DFT results

Calculations on Mn3PtPdNi7 [Pmmm] with SevenNet-l3i5 (machine-learned potential) yield a ΔE<sub>f</sub> of -0.11 eV/atom. Calculations on tetragonal Ni<sub>2</sub>AuZn [P4/mmm, no. 123] with DFT-r2SCAN yield an elastic tensor component C<sub>12</sub> of 141.8 GPa, an elastic tensor component C<sub>13</sub> of 155.2 GPa, an elastic tensor component C<sub>33</sub> of 225.6 GPa, an elastic tensor component C<sub>44</sub> of 105.5 GPa, a largest local spin magnetic moment μ<sub>spin</sub> of 0.385 μ_B and a Poisson's ratio (Hill) of 0.331.